At the LAK on r2SCAN geometries level, an In atom (with a share of the trapped electrons; neighbours O at 2.10, 2.36, 2.55 and 2.60 Å; nearest metal In at 3.32 Å; 1.81 Å from the defect) at an O vacancy (charge 0; the missing O was bonded to 3 In; nearest metals In at 1.8 Å, In at 2.3 Å, In at 2.3 Å, Ga at 3.6 Å and Zn at 3.6 Å) in amorphous InGaZnO4 of low density (5.53 g/cm³) (remark: such values missed their lab check, which had only other elements; a learned potential made the glass) shows a quadrupole coupling C_Q of ¹¹⁵In of -437 MHz and a field-gradient asymmetry η of 0.39.
According to LAK on r2SCAN geometries, an In atom (bonded to 5 O; 3.24 Å from the defect) at interstitial H (charge +1; as a hydroxyl; nearest metals In at 2.6 Å, In at 2.7 Å, In at 2.8 Å, In at 2.9 Å and In at 3.1 Å) in a-In2O3 (remark: such values missed their lab check, which had only other elements; a learned potential made the glass) has a quadrupole coupling C_Q of ¹¹⁵In of -207 MHz.